Computed values

formula & method & remark & rate per path of exchange with a surface atom (25 °C) [s⁻¹] & rate per path of exchange with a surface atom (100 °C) [s⁻¹] & rate per path of exchange with a surface atom (250 °C) [s⁻¹] & rate per path of exchange with a surface atom (400 °C) [s⁻¹] \\
\hline
isolated Co adatom on one pseudomorphic Co layer grown on Cu(100) & transition-state theory on PBEsol & not checked against measurements; the added element's arrangement is assumed; the prefactor is assumed, and may be tenfold off & 28000 & 1.2e+06 & 8.3e+07 & 8.8e+08 \\